DFT results

Task: estimate the HSE06 result for rhombohedral MgGa$_2$Se$_2$S$_2$ (#166).
Answer: theoretical E$_g$ (monolayer) 2.62 eV

Q: What does HSE06 give for UTe2I2 (C2/m)?
A: The theoretical E$_g$ (monolayer) is 1.74 eV.

Task: estimate the r2SCAN+rVV10 result for rhombohedral Ca$_3$SnBr$_8$ (#166).
Answer: theoretical E$_g$ (monolayer) 3.48 eV, theoretical E$_g$,dir (monolayer) 3.86 eV and theoretical energy gap of an isolated layer including spin–orbit effects 3.40 eV

Q: What does HSE06 give for monoclinic Fe$_2$VS$_3$ (#11)?
A: The theoretical E$_g$ (monolayer) is 0.97 eV.

Q: What does r2SCAN+U+rVV10 give for tetragonal Ca$_2$NiO$_3$Br (#129)?
A: The theoretical E$_g$ (monolayer) is 0.00 eV and the theoretical monolayer band gap in one spin channel is 1.91 eV.

Task: estimate the HSE06 result for monoclinic In(SeH)Se (#9).
Answer: theoretical E$_g$ (monolayer) 1.89 eV

Task: estimate the r2SCAN+rVV10 result for monoclinic NbTe$_3$ (#11).
Answer: theoretical E$_g$ (monolayer) 0.00 eV

Task: estimate the r2SCAN+rVV10 result for hexagonal WSe$_2$ (#187).
Answer: theoretical E$_g$ (monolayer) 1.71 eV and theoretical energy gap of an isolated layer including spin–orbit effects 1.42 eV

Q: What does HSE06 give for monoclinic Sn$_2$Cl$_3$F (#12)?
A: The theoretical E$_g$ (monolayer) is 3.55 eV.

Task: estimate the HSE06 result for Cu2TiF8 (C2/m).
Answer: theoretical E$_g$ (monolayer) 5.01 eV

Q: What does HSE06 give for triclinic C$_{26}$H$_{22}$Bi$_2$Br$_6$S$_4$ (#2)?
A: The theoretical E$_g$ (monolayer) is 2.65 eV.

Q: What does HSE06 give for monoclinic RbNbOBr$_2$Cl$_2$ (#5)?
A: The theoretical E$_g$ (monolayer) is 3.14 eV.

Q: What does HSE06 give for In2S3 (Cmc21)?
A: The theoretical E$_g$ (monolayer) is 2.86 eV.

Task: estimate the HSE06 result for MoTe2 (Cmce).
Answer: theoretical E$_g$ (monolayer) 1.51 eV

Task: estimate the HSE06 result for monoclinic KLiPbS$_2$ (#12).
Answer: theoretical E$_g$ (monolayer) 3.02 eV

Q: What does HSE06 give for monoclinic BaTe$_2$ (#12)?
A: The theoretical E$_g$ (monolayer) is 1.86 eV.

Q: What does HSE06 give for trigonal P$_2$TeO$_6$F$_2$ (#147)?
A: The theoretical E$_g$ (monolayer) is 5.26 eV.

Task: estimate the HSE06 result for monoclinic C$_9$H$_4$MnN$_2$O$_4$ (#14).
Answer: theoretical E$_g$ (monolayer) 3.87 eV

Q: What does r2SCAN+rVV10 give for orthorhombic Ba$_3$InGa (#63)?
A: The theoretical E$_g$ (monolayer) is 0.00 eV.

Q: What does r2SCAN+rVV10 give for orthorhombic LuSeCl (#59)?
A: The theoretical E$_g$ (monolayer) is 2.66 eV and the theoretical E$_g$,dir (monolayer) is 2.77 eV.

Q: What does HSE06 give for HgC4N2H4Br2 (C2/m)?
A: The theoretical E$_g$ (monolayer) is 2.73 eV.

Q: What does r2SCAN+rVV10 give for orthorhombic LiTl$_2$CuS$_2$ (#72)?
A: The theoretical E$_g$ (monolayer) is 1.30 eV, the theoretical E$_g$,dir (monolayer) is 1.33 eV and the theoretical energy gap of an isolated layer including spin–orbit effects is 1.25 eV.

Task: estimate the HSE06 result for monoclinic FeF$_4$ (#14).
Answer: theoretical E$_g$ (monolayer) 3.17 eV

Q: What does HSE06 give for US2I2 (C2/m)?
A: The theoretical E$_g$ (monolayer) is 2.70 eV.

Task: estimate the HSE06 result for trigonal Nb$_3$TeBr$_4$Cl$_3$ (#156).
Answer: theoretical E$_g$ (monolayer) 1.69 eV

Q: What does HSE06 give for rhombohedral TiS$_2$ (#166)?
A: The theoretical E$_g$ (monolayer) is 0.78 eV.

Q: What does HSE06 give for monoclinic SbP$_5$ (#8)?
A: The theoretical E$_g$ (monolayer) is 1.93 eV.

Q: What does HSE06 give for monoclinic In$_2$ZrF$_6$ (#12)?
A: The theoretical E$_g$ (monolayer) is 4.50 eV.

Task: estimate the r2SCAN+rVV10 result for CaBi2Se4 (R-3m).
Answer: theoretical E$_g$ (monolayer) 1.66 eV, theoretical E$_g$,dir (monolayer) 1.94 eV and theoretical energy gap of an isolated layer including spin–orbit effects 0.99 eV

Task: estimate the HSE06 result for monoclinic Bi$_3$SbS$_6$ (#11).
Answer: theoretical E$_g$ (monolayer) 1.75 eV

Q: What does HSE06 give for triclinic C22H18CuEr2N2O18 (P-1) (remark: 4f levels left out)?
A: The theoretical E$_g$ (monolayer) is 4.03 eV.

Task: estimate the HSE06 result for MnAlCl6 (C2).
Answer: theoretical E$_g$ (monolayer) 1.62 eV